First-principles data

NaCaBi (space group No. 216); MS2; calculated band-gap energy 1.18 eV
Ca3GaO (space group Pm-3m), +0.8% biaxial strain in the (001) plane; DFT (r2SCAN) (remark: doubtful: the k-mesh, or the interpolation on it, may be too coarse); average volume per atom 22.0 Å3/atom
Hf3TiP4 (space group P3m1), at 7.5 GPa; DFT (r2SCAN); lattice parameter along the a axis 3.567 angstrom; lattice constant c 12.04 angstrom; density 8.855 g/cm³; mean nearest-neighbour (NN) spacing 2.511 angstrom; shortest Ti–neighbor distance in the first coordination shell 2.414 angstrom; distance from titanium to the furthest atom in its first coordination sphere 2.557 angstrom
TiV2CN2 (space group P3m1); hybrid DFT (HSE06); calculated band-gap energy 0.00 eV
SrFeF6 (space group R-3); SOGGA11; magnetic moment per atom 0.25 Bohr magnetons per atom
ZnTiTa (space group No. 129); DFT (r2SCAN); ρ(300 K) 30.9 μΩ cm
CaSc2TiO6 (space group R-3); SevenNet-0 (machine-learned potential); lowest ω_opt(Γ) (< 0 if imaginary) 122.2 1/cm
TaRuBi (space group No. 216); DFT (PBEsol); formation enthalpy 0.01 eV/atom
CaLaAuGa (space group No. 216); WC; calculated band-gap energy 0.00 eV
In5Al3P8 (space group No. 160); PET-MAD-S 1.6 (machine-learned potential) (remark: without LO-TO splitting); highest-frequency Γ mode without LO–TO splitting 456 1/cm
HfCuPtPd (space group No. 47); rSCAN; density of states within about 0.2 eV of the Fermi energy 0.765 states/eV per atom; average electron speed at the Fermi level 3.159 10⁵ m/s
WIrCu (space group No. 129), at the lattice parameters of RuIrCu; DFT (PBEsol); ρ_0 × λ (∥ c) 14.36 10⁻¹⁶ Ω m²